amorphous Al2O3 surface with an OH density of 7.2 nm⁻², reaction O-H* + Hf(NMe2)4 → O-Hf(NMe2)3* + HNMe2 (Hf(NMe2)4 = tetrakis(dimethylamido)hafnium) at a full inhibitor layer of ethanol (bound by EtOH + OH* → C2H5O* + H2O; 5.4 per nm²), less one molecule per cell,, in-plane cell area 1.11 nm², pressure of the gas 10 Pa; transition-state theory on ωB97M-V//r²SCAN+rVV10 (remark: not checked against measurements; from a constrained structure, not a true saddle; one patch of a glass that a learned potential made; the slab has a lower form; with estimated vibrations); decadic logarithm of the rate coefficient in s⁻¹ for reaction out of the adsorbed state at 250 °C -4.1
amorphous HfO2 surface with an OH density of 6.7 nm⁻², reaction O-[C4H12NSi]* + HfCp(OMe)3 → O-Hf(C5H5)(OMe)2* + [C4H12NSi]OMe (HfCp(OMe)3 = (cyclopentadienyl)trimethoxohafnium) at a full inhibitor layer of bis(dimethylamino)dimethylsilane (bound by SiMe2(NMe2)2 + H* → SiC4H12N* + C2H7N; 1.7 per nm²), less one molecule per cell,, in-plane cell area 1.19 nm², pressure of the gas 10 Pa; transition-state theory on rev-vdW-DF2//r²SCAN+rVV10 (remark: not checked against measurements; one patch of a glass that a learned potential made; with estimated vibrations); decadic logarithm of the rate coefficient in s⁻¹ for reaction out of the adsorbed state at 250 °C -4.6
amorphous Si3N4, surface groups: 4.3 NH2/nm² + 4.3 NH/nm², reaction [CHO2]* + Hf(NMe2)4 → NMe2* + [CHO2]Hf(NMe2)3 (Hf(NMe2)4 = tetrakis(dimethylamido)hafnium) at a full inhibitor layer of HCOOH (bound by HCOOH + NH2* → CHO2* + NH3; 4.3 per nm²), in-plane cell area 1.16 nm², pressure of the gas 10 Pa; transition-state theory on optB88-vdW//r²SCAN+rVV10 (remark: not checked against measurements; an unconfirmed saddle; its edge-sharing tetrahedra may be unusually reactive; one patch of a glass that a learned potential made; other bonds change too; the slab has a lower form; with estimated vibrations); decadic logarithm of the rate coefficient in s⁻¹ for reaction out of the adsorbed state at 250 °C 3.5
methylated a-SiO2 representing SiOCH, with surface densities of 2.8 nm⁻² for Si-CH3 and 1.4 nm⁻² for OH, reaction [C4H12NSi]* + Ru(C6H6)(chd) → [C4H12NSi]Ru(C6H6)* + chd (Ru(C6H6)(chd) = (benzene)(1,3-cyclohexadiene)ruthenium) at a full inhibitor layer of bis(dimethylamino)dimethylsilane (bound by SiMe2(NMe2)2 + H* → SiC4H12N* + C2H7N; 0.7 per nm²), in-plane cell area 1.45 nm², pressure of the gas 10 Pa; transition-state theory on optB88-vdW//r²SCAN+rVV10 (remark: not checked against measurements; from a constrained structure, not a true saddle; one patch of a glass that a learned potential made; the products lie above the transition state; the slab may have a lower form; with estimated vibrations); decadic logarithm of the rate coefficient in s⁻¹ for reaction out of the adsorbed state at 250 °C -10.9
bare Ru(0001), reaction [C3H7O]* + Hf(NMe2)4 → NMe2* + [C3H7O]Hf(NMe2)3 (Hf(NMe2)4 = tetrakis(dimethylamido)hafnium) at a full inhibitor layer of isopropanol (bound by iPrOH → C3H7O* + ½ H2; 3.8 per nm²), less one molecule per cell,, 1.57 nm² cell, gas at 10 Pa; transition-state theory on rev-vdW-DF2//r²SCAN+rVV10 (remark: not checked against measurements; from a constrained structure, not a true saddle; the top may be a constrained point on the way into the layer; with estimated vibrations); decadic logarithm of the rate coefficient in s⁻¹ for reaction out of the adsorbed state at 250 °C 9.3
bare (110) face of tungsten, reaction HfCp(NMe2)3 → C11H22HfN3* + H* (by C-H scission; HfCp(NMe2)3 = (cyclopentadienyl)tris(dimethylamido)hafnium) at a full inhibitor layer of octylphosphonic acid (bound by OctPO3H2 → PC8H18O3* + ½ H2; 5.4 per nm²), in-plane cell area 1.48 nm², pressure of the gas 10 Pa; transition-state theory on rev-vdW-DF2//r²SCAN+rVV10 (remark: not checked against measurements; a surface atom is drawn up, over an unknown barrier; from a constrained structure, not a true saddle; with estimated vibrations); decadic logarithm of the rate coefficient in s⁻¹ for reaction out of the adsorbed state at 250 °C -100.7
bare Mo(110), reaction [C4H9S]* + Ru(EtCp)2 → EtCp* + [C4H9S]Ru(EtCp) (Ru(EtCp)2 = bis(ethylcyclopentadienyl)ruthenium) at a full inhibitor layer of butanethiol (bound by BuSH → C4H9S* + ½ H2; 5.9 per nm²), less one molecule per cell,, 1.54 nm² cell, gas at 10 Pa; transition-state theory on optB88-vdW//r²SCAN+rVV10 (remark: not checked against measurements; a structure isn't fully relaxed; from a constrained structure, not a true saddle; with estimated vibrations); decadic logarithm of the rate coefficient in s⁻¹ for reaction out of the adsorbed state at 250 °C -35.0
bare Cu(111), reaction CoCp2 → CoC5H5* + C5H5* (CoCp2 = bis(cyclopentadienyl)cobalt), 0.88 nm² cell, gas at 10 Pa; transition-state theory on optB88-vdW//r²SCAN+rVV10 (remark: r2SCAN+rVV10 missed its lab check on sticking probabilities; a higher saddle may lie on the way; with estimated vibrations); decadic logarithm of the rate coefficient in s⁻¹ for reaction out of the adsorbed state at 250 °C -3.3